Calculated properties

crystal, symmetry, system, functional, remark, ΔE_sub [eV]
ZrSnS4, P1, "substitutional Bi on the Sn site (site 1 of 2), substitution level 1/4", HSE06+D3(BJ), -, 1.3
La2Pt3SnSi4, C222, "Pb substituting for Si (site 2 of 3), 1 in 12", DFT-PBEsol, -, 2.3
Ga3Al5N7P, P3m1, "Sc substituting for Al (site 1 of 5), 1 in 15", vdW-DF3-opt2, doubtful: it includes the strain energy of another functional's geometry, -0.4
Zr5Sb3Se, P63/mcm, "N substituting for Se, 1 in 4", PET-OMAD-S (machine-learned potential), -, -0.8
InAl5P3Sb3, P3m1, "substitutional Zn on the In site, substitution level 1/4", hybrid DFT (HSE06), doubtful: it includes the strain energy of another functional's geometry, -0.4
orthorhombic lanthanum orthotantalate, -, "substitutional Y on the Ta site, substitution level 1/4", hybrid DFT (HSE06), doubtful, 3.2
Mo2S3Se, R3m, "P substituting for Se (site 1 of 2), 1 in 6", r²SCAN+D3(BJ), -, 1.3
Au3Cu13, Amm2, "substitutional Ag on the Au site (next to 2 Au and 10 Cu), substitution level 1/6", DFT-PBEsol, -, 0.3
Pd12Au3Bi, P4/mmm, "substitutional Li on the Pd site (site 3 of 5), substitution level 1/24", DFT-PBEsol, -, -1.0
BaNb7O9, P4/mmm, "substitutional Na on the Nb site (site 1 of 3), substitution level 1/14", DFT (r2SCAN), -, 0.9
Mg4Ag3Ga, P4/mmm, "substitutional In on the Mg site (8-fold site), substitution level 1/16", hybrid DFT (HSE06), doubtful, 0.4
Zr2Pt9Sn, P4/mmm, "Ni substituting for Pt (site 2 of 4), 1 in 18", BEEF-vdW, doubtful: it includes the strain energy of another functional's geometry, 0.6